Relaxed structures from a DFT study of one Zr atom on free-standing monolayer h-BN with a Stone-Wales defect

They can include metastable forms and reference structures, such as a clean host or a free molecule. Learned potentials proposed many of the starting structures, and made any amorphous part.

A slab (B36N36Zr, net moment 2 μB), relaxed in r2SCAN+rVV10:
73
Lattice="14.9964 0 0 -7.4982 12.9873 0 0 0 14" pbc="T T F"
B 7.968 11.168 5.946
N 6.783 10.303 6.015
B 5.529 11.024 6.014
B 7.23 12.631 5.959
N 4.276 10.365 6.096
N 5.709 12.462 6.099
B 6.838 8.9 6.231
N 8.118 8.249 6.338
B 4.322 8.95 6.317
N -5.722 10.513 6.306
B 3.086 11.151 6.301
B 11.991 0.287 6.389
N 5.583 8.223 6.352
B 9.332 9.046 6.392
N 3.179 12.598 6.386
B 8.15 6.819 6.521
N 1.827 10.466 6.473
B 9.417 0.339 6.559
N 12.026 1.73 6.643
N 6.898 6.109 6.639
N 9.408 6.104 6.616
B 5.63 6.819 6.612
N -4.409 8.321 6.575
N 3.085 8.285 6.576
B 1.837 9.029 6.604
B 0.583 11.2 6.587
B -4.516 11.272 6.601
N 0.623 12.64 6.613
B 6.858 0.374 6.75
N 9.454 1.778 6.659
B 10.738 2.471 6.68
N 10.704 3.925 6.736
B 9.439 4.657 6.698
B 10.634 6.859 6.651
B -3.184 9.077 6.66
B -0.672 9.062 6.742
N -3.229 10.537 6.666
N -0.688 10.505 6.673
B -1.954 11.232 6.71
N 6.913 1.811 6.832
B 8.189 2.505 6.753
N 8.181 3.947 6.751
B 6.923 4.677 6.792
B 11.942 4.665 6.833
N -3.106 6.129 6.792
B 3.129 6.88 6.848
N -1.924 8.347 6.767
N 0.587 8.337 6.786
N -1.94 12.675 6.783
B 4.291 0.415 6.934
B 13.277 2.452 6.907
N 4.389 6.152 6.857
B -1.888 6.897 6.86
N -4.547 12.735 6.865
N 0.254 0.553 6.967
B 5.671 2.542 6.987
N -1.79 3.935 6.991
N 5.671 3.985 6.979
N -0.635 6.19 7.032
B 0.615 6.91 6.983
B 1.766 0.635 7.105
N -0.371 1.879 7.146
N 4.405 1.851 7.119
B 4.429 4.737 7.066
N 1.886 6.212 7.093
B -0.6 4.751 7.16
B 3.222 2.64 7.344
N 3.191 4.073 7.328
B 1.929 4.802 7.315
B 0.743 2.715 7.41
N 0.671 4.122 7.422
N 1.977 1.986 7.477
Zr 6.835 11.726 8.054

A slab (B36N36Zr), relaxed in r2SCAN+rVV10:
73
Lattice="14.9964 0 0 -7.4982 12.9873 0 0 0 14" pbc="T T F"
B 7.949 11.176 5.946
N 6.764 10.311 6.014
B 5.509 11.032 6.012
B 7.21 12.639 5.959
N 4.256 10.373 6.094
N 5.689 12.47 6.1
B 6.818 8.908 6.227
N 5.563 8.231 6.346
N 8.098 8.257 6.335
B 4.302 8.957 6.312
N -5.742 10.522 6.305
B 3.067 11.159 6.3
B 11.972 0.295 6.39
B 9.312 9.054 6.39
N 3.16 12.606 6.387
B 8.13 6.826 6.518
N 1.807 10.474 6.471
B 9.398 0.347 6.559
N 12.006 1.738 6.642
N 6.878 6.117 6.634
N 9.388 6.112 6.614
B 5.61 6.826 6.607
B 10.615 6.867 6.65
N -4.429 8.329 6.574
N 3.065 8.292 6.57
B 1.818 9.037 6.6
B 0.563 11.208 6.586
B -4.535 11.28 6.599
N 0.604 12.648 6.614
N 9.434 1.786 6.66
B 10.719 2.479 6.68
N 10.685 3.933 6.735
N 8.162 3.955 6.75
B 9.42 4.665 6.696
B -3.204 9.085 6.659
B -0.692 9.07 6.739
N -3.249 10.546 6.665
N -0.707 10.513 6.672
B -1.973 11.24 6.709
B 6.839 0.382 6.75
N 6.893 1.819 6.832
B 8.169 2.513 6.753
B 6.904 4.685 6.79
B 11.922 4.673 6.831
N -3.126 6.138 6.79
B 3.109 6.888 6.843
N 0.567 8.345 6.782
N -1.944 8.355 6.765
N -1.959 12.683 6.783
B 4.271 0.423 6.934
B 13.258 2.46 6.906
N 4.369 6.159 6.851
B -1.908 6.905 6.857
N -4.567 12.744 6.863
N 0.236 0.563 6.962
B 5.651 2.55 6.987
N -1.81 3.943 6.989
N 5.652 3.993 6.977
N -0.655 6.198 7.029
B 0.595 6.918 6.979
B 1.747 0.644 7.103
N -0.39 1.887 7.144
N 4.385 1.859 7.12
B 4.409 4.745 7.063
N 1.867 6.22 7.088
B -0.62 4.759 7.158
B 3.202 2.649 7.345
N 3.171 4.081 7.327
B 1.909 4.81 7.313
B 0.724 2.723 7.41
N 0.651 4.13 7.421
N 1.957 1.994 7.479
Zr 6.816 11.734 8.054

A slab (B36N36Zr, net moment 2 μB), relaxed in r2SCAN+rVV10:
73
Lattice="14.9964 0 0 -7.4982 12.9873 0 0 0 14" pbc="T T F"
N 6.782 10.265 5.631
B 5.545 11.019 5.776
B 6.832 8.879 5.893
N 4.29 10.364 5.889
N 5.581 8.196 6.036
B 7.92 11.097 5.956
N 5.677 12.442 6.003
N 8.117 8.233 6.124
B 4.327 8.938 6.06
B 3.098 11.146 6.136
B 7.124 12.543 6.207
B 11.991 0.27 6.281
B 8.15 6.802 6.327
N 3.089 8.278 6.346
B 9.323 9.007 6.285
N -5.751 10.494 6.296
N 1.834 10.46 6.301
N 3.176 12.591 6.254
B 9.42 0.33 6.438
N 6.899 6.094 6.414
B 5.63 6.807 6.36
B 1.843 9.022 6.412
B 0.589 11.193 6.442
N 9.409 6.094 6.472
B 10.636 6.843 6.533
N -4.412 8.307 6.47
N -0.685 10.499 6.533
N 0.625 12.632 6.489
B 6.865 0.368 6.637
N 12.031 1.715 6.571
N 9.459 1.769 6.552
B 8.195 2.497 6.631
B 10.745 2.459 6.589
N 8.186 3.938 6.608
N 10.709 3.915 6.635
B 9.444 4.646 6.568
B 6.927 4.668 6.617
N 4.393 6.147 6.647
B 3.135 6.877 6.642
N -1.924 8.341 6.644
N 0.591 8.333 6.614
B -3.185 9.067 6.556
B -0.669 9.056 6.597
N -3.228 10.528 6.564
B -1.949 11.226 6.595
B -4.509 11.263 6.551
N 6.917 1.804 6.713
B 11.945 4.655 6.738
N -3.104 6.121 6.686
B -1.886 6.891 6.743
N -1.935 12.669 6.68
B 4.306 0.418 6.837
B 13.279 2.445 6.839
N 5.676 3.982 6.821
B 0.62 6.909 6.827
N -4.541 12.735 6.766
N 0.278 0.599 6.854
B 5.678 2.54 6.861
N -1.786 3.93 6.909
B 4.436 4.741 6.902
N -0.631 6.189 6.907
N 1.894 6.215 6.925
B 1.773 0.658 7.039
N 4.412 1.852 7.012
N -0.36 1.886 7.086
B -0.595 4.753 7.063
B 3.233 2.655 7.245
N 3.203 4.086 7.203
B 1.94 4.813 7.19
B 0.755 2.733 7.344
N 0.68 4.137 7.334
N 1.991 2.012 7.405
Zr -6.592 11.608 8.369

A slab (B36N36Zr), relaxed in r2SCAN+rVV10:
73
Lattice="14.9964 0 0 -7.4982 12.9873 0 0 0 14" pbc="T T F"
Zr 1.478 0.028 5.568
B 7.101 12.69 6.689
B 7.98 11.077 6.851
N 5.635 12.454 6.866
N 6.793 10.298 6.978
B 5.542 11.039 6.992
B 11.97 0.268 7.183
N 4.308 10.368 7.223
N -5.717 10.458 7.185
N 8.116 8.229 7.332
B 6.841 8.906 7.257
B 9.338 8.991 7.316
B 3.094 11.141 7.313
N 3.155 12.583 7.28
B 9.404 0.323 7.431
N 12.018 1.717 7.439
B 4.342 8.956 7.442
B -4.506 11.226 7.449
N 9.441 1.764 7.505
B 10.734 2.451 7.515
N 9.406 6.08 7.549
B 8.146 6.797 7.507
N 5.598 8.226 7.453
N -4.399 8.283 7.469
B -3.176 9.04 7.542
N 1.832 10.449 7.478
N -3.225 10.505 7.527
B 0.584 11.18 7.518
N 0.61 12.621 7.499
B 6.85 0.356 7.609
B 8.18 2.486 7.625
N 10.7 3.903 7.601
B 9.435 4.632 7.603
N 6.897 6.092 7.647
B 10.64 6.823 7.556
B 1.845 9.017 7.638
N -0.688 10.482 7.584
B -1.952 11.207 7.577
N -1.951 12.653 7.622
N 0.289 0.536 7.68
N 6.898 1.792 7.694
B 13.28 2.421 7.7
N 8.174 3.927 7.661
B 11.944 4.633 7.697
B 6.918 4.656 7.747
N -3.101 6.098 7.674
B 5.635 6.814 7.667
N -1.919 8.318 7.665
N 3.098 8.282 7.665
B -0.668 9.037 7.673
N -4.567 12.707 7.66
B 4.29 0.401 7.762
N -1.787 3.903 7.835
B -1.883 6.866 7.755
N 0.59 8.318 7.766
N -0.352 1.85 7.911
B 5.659 2.52 7.875
N 5.663 3.961 7.92
N 4.392 6.138 7.892
N -0.634 6.161 7.942
B 0.615 6.886 7.945
B 3.133 6.868 7.891
B 1.731 0.613 7.985
N 4.387 1.825 7.986
B 4.422 4.714 8.042
B -0.602 4.717 8.051
N 1.884 6.189 8.081
B 3.201 2.608 8.271
B 0.734 2.679 8.303
N 3.182 4.042 8.281
N 0.66 4.088 8.349
B 1.919 4.773 8.276
N 1.963 1.951 8.432

A slab (B36N36Zr, net moment 2 μB), relaxed in r2SCAN+rVV10:
73
Lattice="14.9964 0 0 -7.4982 12.9873 0 0 0 14" pbc="T T F"
Zr 6.834 11.725 5.946
N 1.976 1.985 6.523
B 0.743 2.715 6.591
N 0.671 4.121 6.58
B 3.221 2.64 6.657
N 3.19 4.072 6.674
B 1.929 4.801 6.687
B -0.601 4.75 6.841
B 1.765 0.635 6.894
N -0.372 1.879 6.853
N 4.404 1.851 6.882
B 4.428 4.736 6.937
N 1.886 6.211 6.911
N 0.254 0.552 7.031
B 5.67 2.541 7.015
N -1.791 3.934 7.009
N 5.671 3.985 7.024
N -0.636 6.189 6.97
B 0.614 6.909 7.02
B 4.29 0.415 7.066
B 13.277 2.451 7.093
N 4.388 6.151 7.147
B -1.889 6.897 7.141
N -4.548 12.734 7.135
N 6.912 1.811 7.169
B 8.188 2.504 7.248
B 6.923 4.676 7.21
B 11.941 4.664 7.167
N -3.107 6.129 7.209
B 3.128 6.879 7.156
N -1.925 8.346 7.234
N 0.587 8.337 7.217
N -1.94 12.674 7.217
B 6.858 0.374 7.251
N 9.453 1.778 7.341
B 10.738 2.471 7.32
N 8.181 3.947 7.251
N 10.704 3.924 7.264
B 9.439 4.656 7.304
B 10.634 6.859 7.349
B -3.185 9.076 7.34
B -0.673 9.062 7.26
N -3.229 10.537 7.334
N -0.688 10.504 7.328
B -1.954 11.232 7.291
B 9.417 0.338 7.442
N 12.025 1.729 7.357
N 6.897 6.108 7.364
N 9.407 6.103 7.385
B 5.629 6.818 7.392
N -4.41 8.32 7.425
N 3.084 8.284 7.428
B 1.837 9.028 7.399
B 0.582 11.199 7.414
B -4.516 11.271 7.399
N 0.623 12.639 7.387
B 8.149 6.818 7.481
N 1.826 10.465 7.529
B 11.991 0.287 7.611
B 9.332 9.045 7.609
N 3.179 12.597 7.614
N 5.583 8.223 7.652
N 8.118 8.248 7.664
B 4.321 8.949 7.687
N -5.723 10.513 7.694
B 3.086 11.151 7.701
B 6.837 8.9 7.771
N 4.276 10.365 7.906
N 5.708 12.462 7.901
N 6.783 10.303 7.987
B 5.529 11.024 7.987
B 7.23 12.631 8.04
B 7.968 11.168 8.055

A slab (B36N36Zr, net moment 2 μB), relaxed in r2SCAN+rVV10:
73
Lattice="14.9964 0 0 -7.4982 12.9873 0 0 0 14" pbc="T T F"
Zr -5.643 12.554 5.553
N 6.757 10.247 6.718
B 5.524 11 6.844
B 6.815 8.86 6.94
N 4.271 10.346 6.958
B 7.906 11.078 6.969
N 5.656 12.425 7.029
N 5.564 8.179 7.099
N 8.107 8.217 7.116
B 4.312 8.921 7.13
B 9.321 8.996 7.22
N -5.744 10.483 7.213
B 3.081 11.131 7.186
B 7.104 12.533 7.198
B 11.973 0.259 7.283
B 8.138 6.788 7.328
N 3.159 12.577 7.281
N 6.886 6.08 7.449
B 5.615 6.789 7.413
N -4.418 8.292 7.424
N 3.075 8.262 7.42
N 1.819 10.446 7.358
B 9.404 0.318 7.455
N 12.019 1.71 7.538
N 9.399 6.079 7.453
B 10.626 6.83 7.503
B 1.83 9.009 7.478
B -4.516 11.232 7.523
B 0.575 11.18 7.483
N 0.61 12.62 7.515
N 9.444 1.758 7.554
B 10.732 2.449 7.57
B 8.181 2.485 7.642
N 8.172 3.926 7.619
N 10.697 3.904 7.612
B 9.431 4.633 7.557
B 6.914 4.655 7.648
B -3.193 9.048 7.554
B -0.681 9.042 7.64
N -3.234 10.507 7.594
N -0.697 10.486 7.577
B -1.961 11.209 7.623
B 6.85 0.356 7.654
N 0.282 0.619 7.746
N 6.902 1.792 7.732
B 11.934 4.644 7.715
N -3.115 6.108 7.668
N 4.38 6.131 7.714
B -1.897 6.876 7.749
B 3.121 6.862 7.715
N -1.934 8.325 7.663
N 0.579 8.32 7.675
N -1.952 12.656 7.692
B 4.295 0.409 7.846
B 13.272 2.441 7.78
N -4.564 12.719 7.767
B 5.664 2.527 7.893
N -1.796 3.92 7.884
N 5.663 3.969 7.869
N -0.644 6.176 7.934
B 0.608 6.895 7.883
B 1.75 0.67 7.979
N 4.395 1.838 8.043
N -0.357 1.891 7.984
B 4.422 4.725 7.965
N 1.881 6.202 7.998
B -0.608 4.74 8.076
B 3.216 2.638 8.298
B 0.74 2.722 8.345
N 3.189 4.069 8.274
B 1.924 4.799 8.257
N 1.971 1.991 8.447
N 0.661 4.125 8.38

A slab (B36N36Zr, net moment 2 μB), relaxed in r2SCAN+rVV10:
73
Lattice="14.9964 0 0 -7.4982 12.9873 0 0 0 14" pbc="T T F"
B -6.9 12.02 5.76
N 1.055 0.266 6.006
B 7.955 10.846 6.803
B 2.08 0.656 6.883
N -4.353 12.7 7.295
N -5.687 10.459 7.378
B -4.43 11.226 7.387
N 6.786 10.386 7.562
N 5.565 12.55 7.594
B 11.866 0.346 7.735
B 4.371 0.393 7.681
N 1.894 1.873 7.679
B 9.334 9.036 7.714
N -3.189 10.504 7.657
B 5.527 11.126 7.652
N 11.878 1.795 7.819
B 0.611 2.594 7.808
N -4.414 8.323 7.834
B -3.173 9.055 7.79
B -1.923 11.207 7.776
N -1.898 12.648 7.812
N 3.097 12.624 7.834
B 6.854 0.377 7.913
B 9.355 0.366 7.895
N 4.369 1.829 7.887
N 9.366 1.809 7.921
N -0.596 1.856 7.859
B 10.628 2.521 7.895
B 13.14 2.523 7.853
B 3.13 2.567 7.947
N -1.889 3.985 7.908
N 10.613 3.971 7.943
B 11.858 4.701 7.93
N -3.153 6.153 7.942
B 10.594 6.874 7.928
N -1.924 8.331 7.906
N 8.091 8.299 7.881
B -0.67 9.041 7.947
B 6.822 8.983 7.894
N 4.307 10.429 7.908
N -0.677 10.483 7.895
B 0.58 11.197 7.937
B 3.075 11.184 7.912
N 0.598 12.638 7.924
N 6.863 1.817 7.981
B 5.618 2.541 8.019
B 8.119 2.533 7.991
N 0.615 4.019 7.972
B -0.651 4.718 7.973
B 9.365 4.694 8.001
N 9.353 6.141 7.993
N -0.661 6.163 8.022
B -1.912 6.883 7.957
B 8.103 6.859 8.018
N 1.825 10.47 7.994
Zr 7.56 12.85 7.993
N 8.113 3.976 8.05
B 1.857 4.72 8.101
B 6.864 4.696 8.128
N 6.856 6.14 8.146
B 0.588 6.876 8.082
N 0.578 8.318 8.053
N 5.585 8.29 8.122
B 1.83 9.03 8.069
B 4.326 9.005 8.066
N 3.11 3.989 8.157
N 5.612 3.978 8.152
B 4.361 4.702 8.199
N 4.348 6.141 8.24
N 1.843 6.156 8.163
B 3.092 6.864 8.199
B 5.599 6.852 8.187
N 3.078 8.301 8.151

A slab (B36N36Zr, net moment 2 μB), relaxed in r2SCAN+rVV10:
73
Lattice="14.9964 0 0 -7.4982 12.9873 0 0 0 14" pbc="T T F"
Zr 13.983 0.737 5.733
N 1.045 0.325 5.934
B 7.928 12.081 5.853
B 2.017 0.597 6.965
B 8.078 10.875 6.957
N 5.472 12.532 7.078
N -0.611 1.983 7.311
N -4.392 12.667 7.347
N -5.646 10.397 7.447
B 5.571 11.128 7.423
B 11.829 0.324 7.483
N 11.875 1.806 7.522
N 6.821 10.369 7.474
B -4.422 11.199 7.462
N 1.899 1.895 7.593
B 0.635 2.604 7.64
B 13.129 2.585 7.622
B 4.341 0.376 7.698
N -3.175 10.486 7.743
N 9.363 1.809 7.839
B 10.617 2.526 7.763
B 9.352 9.003 7.829
N 4.344 10.447 7.809
B -1.917 11.197 7.836
N -1.91 12.639 7.824
N 3.089 12.625 7.771
B 6.842 0.369 7.91
B 9.346 0.364 7.855
N 4.358 1.818 7.883
B 3.121 2.566 7.92
N 10.612 3.965 7.918
B -3.161 9.043 7.917
B 6.837 8.993 7.887
B 3.098 11.179 7.861
N 0.595 12.635 7.923
N 6.857 1.811 7.964
B 5.606 2.531 8.014
B 8.11 2.529 7.958
N -1.896 3.993 7.95
N 0.616 4.005 8.022
N 8.109 3.969 8.042
B 9.359 4.687 8.025
B 11.853 4.703 7.997
N -4.396 8.301 7.975
N -1.91 8.321 8.042
N 8.101 8.288 7.968
B 4.348 9.021 8.04
N -0.664 10.478 7.963
N 1.845 10.472 8.004
B 0.592 11.193 7.967
N 5.607 3.971 8.15
B -0.642 4.713 8.056
B 6.858 4.69 8.139
N -3.147 6.143 8.08
N 9.357 6.13 8.082
B -1.902 6.876 8.103
B 8.105 6.853 8.094
B 10.601 6.861 8.058
N 0.593 8.318 8.148
N 5.595 8.293 8.101
B -0.657 9.038 8.051
B 1.847 9.032 8.114
N 3.111 3.988 8.167
B 1.86 4.713 8.169
B 4.36 4.7 8.216
N 6.856 6.132 8.178
N -0.652 6.155 8.157
B 0.599 6.875 8.197
B 5.604 6.857 8.203
N 3.098 8.312 8.175
N 4.354 6.142 8.267
N 1.852 6.154 8.254
B 3.104 6.87 8.251

A slab (B36N36Zr, net moment 2 μB), relaxed in r2SCAN+rVV10:
73
Lattice="14.9964 0 0 -7.4982 12.9873 0 0 0 14" pbc="T T F"
N 1.69 0.254 5.722
Zr 7.609 12.327 5.693
B 2.121 0.503 7.052
B 14.28 0.371 7.581
B 8.085 11.102 7.586
N 1.892 1.829 7.697
N -4.344 12.631 7.698
N -0.64 1.782 7.871
B 0.638 2.505 7.852
N 6.832 10.425 7.904
N -5.65 10.461 7.873
B -4.386 11.207 7.854
N 5.57 12.611 7.903
B 4.368 0.352 7.979
N 4.369 1.802 8.028
B 3.113 2.526 7.978
B 5.582 11.161 7.996
B 11.835 0.35 8.126
B 13.114 2.507 8.092
N 0.612 3.945 8.08
B 6.844 8.994 8.125
B 9.352 9.022 8.093
N -3.152 10.464 8.082
B 6.852 0.353 8.25
N 11.856 1.79 8.158
B 5.606 2.516 8.184
N -1.888 3.949 8.178
N 3.11 3.962 8.169
N 5.609 3.961 8.25
B -0.634 4.668 8.169
B 1.858 4.673 8.167
B 4.355 4.676 8.248
B 11.859 4.677 8.241
N -0.643 6.116 8.238
B -1.893 6.845 8.247
B 8.106 6.847 8.25
B 10.604 6.851 8.241
N -4.398 8.297 8.179
N -1.899 8.291 8.239
N 5.599 8.282 8.248
N 8.102 8.291 8.158
B -3.148 9.023 8.17
N 4.349 10.449 8.195
B -1.899 11.179 8.169
N -1.888 12.619 8.171
N 3.098 12.614 8.249
B 9.347 0.352 8.291
N 6.858 1.796 8.251
N 9.357 1.794 8.29
B 8.105 2.516 8.287
B 10.607 2.515 8.25
N 8.108 3.961 8.294
N 10.608 3.958 8.269
B 6.856 4.68 8.286
B 9.357 4.682 8.286
N -3.143 6.123 8.251
N 1.853 6.118 8.258
N 4.354 6.121 8.299
N 6.856 6.125 8.289
N 9.356 6.127 8.269
B 0.604 6.839 8.264
B 3.102 6.838 8.294
B 5.602 6.838 8.289
N 0.601 8.285 8.293
N 3.101 8.284 8.306
B -0.649 9.01 8.265
B 1.849 9.005 8.306
B 4.349 9.001 8.257
N 1.851 10.45 8.307
N -0.649 10.452 8.26
B 0.598 11.174 8.296
B 3.096 11.172 8.258
N 0.604 12.616 8.301

A slab (B36N36Zr), relaxed in r2SCAN+rVV10:
73
Lattice="14.9964 0 0 -7.4982 12.9873 0 0 0 14" pbc="T T F"
N 1.71 0.266 5.733
Zr 7.628 12.341 5.692
B 2.133 0.511 7.066
B 14.292 0.377 7.582
B 8.097 11.107 7.581
N 1.903 1.835 7.713
N -4.334 12.637 7.714
N -0.63 1.789 7.874
B 0.649 2.511 7.863
N 6.842 10.43 7.896
N -5.64 10.467 7.875
B -4.375 11.213 7.864
N 5.58 12.617 7.896
B 4.378 0.357 7.997
N 4.379 1.808 8.045
B 3.123 2.532 7.996
B 5.592 11.166 7.989
B 11.845 0.355 8.118
B 13.123 2.513 8.091
N 0.622 3.95 8.093
B 6.854 8.999 8.118
B 9.362 9.028 8.091
N -3.142 10.47 8.094
N 11.865 1.796 8.151
B 5.615 2.521 8.199
B 10.616 2.521 8.245
N -1.878 3.955 8.18
N 3.12 3.967 8.188
B -0.624 4.674 8.177
B 1.868 4.678 8.183
B 11.869 4.683 8.239
N -0.634 6.122 8.247
B 8.115 6.853 8.245
B 10.614 6.856 8.239
N -4.388 8.302 8.18
N -1.89 8.297 8.248
N 5.609 8.288 8.242
N 8.112 8.297 8.152
B -3.138 9.029 8.177
N 4.359 10.454 8.188
B -1.889 11.185 8.183
N -1.879 12.624 8.188
N 3.107 12.62 8.241
B 6.862 0.358 8.262
B 9.357 0.357 8.289
N 6.868 1.802 8.263
N 9.367 1.8 8.288
B 8.115 2.522 8.292
N 5.618 3.966 8.263
N 8.118 3.966 8.296
N 10.617 3.963 8.264
B 4.365 4.682 8.262
B 6.866 4.685 8.292
B 9.367 4.687 8.283
N -3.133 6.129 8.251
N 1.863 6.124 8.27
N 4.364 6.127 8.306
N 6.866 6.131 8.288
N 9.365 6.132 8.264
B 0.614 6.845 8.274
B 3.112 6.844 8.301
B 5.612 6.844 8.289
B -1.883 6.85 8.253
N 0.611 8.29 8.3
N 3.111 8.29 8.306
B -0.639 9.016 8.274
B 1.859 9.011 8.308
B 4.359 9.007 8.252
N -0.639 10.458 8.27
N 1.861 10.455 8.306
B 0.608 11.179 8.301
B 3.106 11.177 8.252
N 0.614 12.622 8.306

A slab (B36N36Zr, net moment 2 μB), relaxed in r2SCAN+rVV10:
73
Lattice="14.9964 0 0 -7.4982 12.9873 0 0 0 14" pbc="T T F"
Zr -5.624 11.908 5.889
B 1.873 0.385 8.038
B 4.384 0.368 8.044
B 14.359 0.368 8.042
B 9.372 9.007 8.041
N -5.625 10.462 8.024
B -4.354 11.172 8.038
B 8.101 11.172 8.037
N -6.875 12.627 8.025
N -4.374 12.627 8.026
B 6.875 0.362 8.066
B 9.372 0.362 8.069
B 11.868 0.362 8.064
N -0.627 1.806 8.065
N 1.873 1.821 8.11
N 4.373 1.806 8.066
N 6.873 1.805 8.059
N 9.372 1.805 8.058
N 11.871 1.805 8.058
B 0.622 2.534 8.093
B 3.125 2.534 8.094
B 5.625 2.528 8.066
B 8.123 2.526 8.057
B 10.621 2.526 8.057
B 13.119 2.528 8.065
N -1.876 3.97 8.078
N 0.623 3.973 8.103
N 3.124 3.973 8.104
N 5.623 3.97 8.078
N 8.122 3.969 8.059
N 10.621 3.969 8.059
B -0.627 4.692 8.092
B 1.873 4.693 8.107
B 4.374 4.692 8.093
B 6.873 4.69 8.071
B 9.372 4.69 8.058
B 11.87 4.69 8.07
N -3.125 6.133 8.078
N -0.626 6.134 8.1
N 1.873 6.135 8.111
N 4.373 6.134 8.1
N 6.872 6.133 8.078
N 9.372 6.133 8.059
B -1.875 6.853 8.092
B 0.624 6.855 8.108
B 3.123 6.855 8.108
B 5.622 6.853 8.093
B 8.121 6.852 8.066
B 10.622 6.852 8.066
N -4.374 8.296 8.065
N -1.873 8.295 8.103
N 0.625 8.297 8.111
N 3.122 8.297 8.111
N 5.619 8.295 8.103
N 8.121 8.296 8.064
B -3.119 9.014 8.093
B -0.624 9.018 8.107
B 1.873 9.019 8.107
B 4.37 9.018 8.107
B 6.866 9.014 8.092
N -3.111 10.454 8.11
N -0.622 10.461 8.103
N 1.873 10.462 8.099
N 4.368 10.461 8.103
N 6.858 10.454 8.108
B -1.868 11.181 8.093
B 0.626 11.184 8.092
B 3.121 11.184 8.092
B 5.615 11.181 8.092
N -1.874 12.627 8.066
N 0.625 12.627 8.077
N 3.122 12.627 8.076
N 5.62 12.627 8.064

A slab (B36N36Zr), relaxed in r2SCAN+rVV10:
73
Lattice="14.9964 0 0 -7.4982 12.9873 0 0 0 14" pbc="T T F"
N 0.487 0.301 5.743
N 2.102 1.977 5.934
Zr 0.065 2.287 5.853
B 1.921 0.544 6.032
N -4.452 12.671 6.477
B 4.344 0.376 6.64
B 3.195 2.593 6.582
N 4.407 1.818 6.732
B 7.243 12.557 6.707
B -4.476 11.237 6.791
B -1.917 11.198 6.841
N -1.895 12.637 6.772
B 6.881 0.35 6.869
N 6.904 1.79 6.928
B 5.651 2.511 6.927
N -3.197 10.504 6.865
N -0.655 10.475 6.937
N 0.648 12.619 6.927
B 9.427 0.334 6.973
B 12.008 0.297 7.026
N 9.425 1.779 6.975
B 8.162 2.499 6.995
N 3.128 3.974 7.028
N -1.913 8.33 7.03
B -0.653 9.038 7.025
B -3.174 9.059 6.993
B 0.615 11.179 6.971
N 5.746 12.493 6.96
N 3.197 12.6 7.022
N 11.958 1.766 7.132
B 10.682 2.489 7.053
N 5.636 3.949 7.079
N 8.145 3.941 7.086
N 10.647 3.945 7.095
B 4.382 4.67 7.145
B 9.389 4.665 7.112
B 11.862 4.709 7.137
N -3.14 6.151 7.09
B -1.904 6.891 7.095
B 10.601 6.87 7.111
N -4.411 8.318 7.085
N 0.601 8.308 7.118
N -5.709 10.497 7.076
N 1.864 10.454 7.078
B 3.129 11.158 7.121
B 1.9 4.699 7.214
B 6.888 4.659 7.154
N 1.861 6.132 7.218
N 9.377 6.111 7.162
N -0.646 6.167 7.167
B 0.613 6.872 7.178
B 1.86 9.015 7.156
B 9.33 9.038 7.179
B 7.978 11.124 7.226
N -1.881 3.997 7.289
B -0.651 4.747 7.298
N 4.362 6.099 7.285
N 6.876 6.094 7.283
B 3.118 6.837 7.256
B 5.614 6.8 7.34
B 8.125 6.82 7.266
N 3.099 8.273 7.266
N 8.116 8.258 7.337
B 4.353 8.97 7.349
N 4.344 10.407 7.295
B 5.6 11.087 7.278
N 0.624 3.999 7.396
N 5.592 8.226 7.424
B 6.844 8.921 7.446
B 13.119 2.541 7.54
N 6.82 10.332 7.487
N -0.644 1.975 7.981
B 0.446 2.784 8.257

A slab (B36N36Zr), relaxed in r2SCAN+rVV10:
73
Lattice="14.9964 0 0 -7.4982 12.9873 0 0 0 14" pbc="T T F"
Zr 13.807 0.493 5.564
N -6.913 12.873 6.459
N -0.668 2.15 6.586
B 1.857 0.44 6.902
N 1.872 1.897 6.974
B 0.621 2.675 6.95
B 13.137 2.665 7.185
B 3.113 2.567 7.295
N -4.464 12.647 7.344
B 12.016 0.312 7.446
B 4.324 0.368 7.412
N 4.355 1.816 7.377
N 11.96 1.805 7.381
N 0.627 4.05 7.396
N 6.881 1.8 7.542
B 5.618 2.518 7.525
B 10.675 2.512 7.541
N 3.118 3.993 7.515
N -1.906 12.643 7.542
B 9.428 0.346 7.568
B 6.872 0.36 7.551
N 9.416 1.791 7.553
B 8.147 2.509 7.605
N -1.879 4.05 7.557
B 1.874 4.73 7.577
B -0.625 4.758 7.568
B 7.37 12.461 7.59
N 0.646 12.632 7.599
N 3.207 12.61 7.596
N 8.135 3.948 7.727
N 5.621 3.956 7.665
N 10.643 3.96 7.676
B 4.368 4.681 7.697
B 11.868 4.728 7.724
N -0.653 10.492 7.738
B -4.467 11.228 7.73
B -1.918 11.207 7.67
B 0.617 11.196 7.706
N 5.801 12.478 7.668
B 6.876 4.663 7.798
B 9.385 4.671 7.791
N -0.638 6.183 7.767
N 1.861 6.155 7.79
B -1.894 6.896 7.849
B 0.614 6.889 7.814
B -0.65 9.053 7.827
N -3.19 10.506 7.771
N 1.872 10.476 7.81
B 3.138 11.178 7.804
N 4.357 6.108 7.893
N -3.139 6.164 7.868
B 3.111 6.848 7.902
N -1.906 8.341 7.876
N 0.606 8.33 7.864
B 1.863 9.033 7.894
B -3.166 9.06 7.899
N 6.868 6.094 7.994
N 9.373 6.112 7.954
B 5.606 6.802 8.036
B 10.606 6.869 7.957
N -4.403 8.317 8.012
N 3.102 8.287 7.987
N 4.355 10.423 8.028
B 8.12 6.816 8.073
B 4.352 8.977 8.096
B 9.343 9.025 8.147
N -5.68 10.487 8.116
B 5.615 11.082 8.09
N 5.588 8.229 8.195
N 8.114 8.252 8.244
B 6.84 8.916 8.325
B 8.02 11.104 8.284
N 6.814 10.337 8.436
